{"formula": "monoclinic AgBeCl3", "sg": "P21/c", "xc": "r2SCAN+rVV10 shifted to the HSE06 gap", "n_∞": 1.78, "ion-clamped dielectric constant": 3.16, "RI at 589 nm": 1.80, "long-wavelength birefringence": 0.033, "Δn at 589 nm": 0.035, "reciprocal dispersive power": 44}
{"formula": "Rb(H2SeO3)(HSeO3)", "sg": "P212121", "xc": "r²SCAN", "bulk modulus [GPa]": 19}
{"formula": "monoclinic Rb3YSc2Se6", "sg": "C2/m", "xc": "r2SCAN+rVV10", "EFG V_zz (Y) [×10²¹ V/m²]": 1.77, "EFG asymmetry parameter η at the Y site": 0.13, "EFG V_zz (Sc) [×10²¹ V/m²]": 0.25, "EFG asymmetry parameter η at the Sc site": 0.19, "magnitude of C_Q(Sc) [MHz]": 1.35, "highest Sc NQR frequency [MHz]": 0.287}
{"formula": "rhombohedral KCd4As3", "sg": "R-3m", "xc": "r2SCAN+rVV10", "minimum Cd–As interatomic distance [Å]": 2.65, "minimum K–As interatomic distance [Å]": 3.37}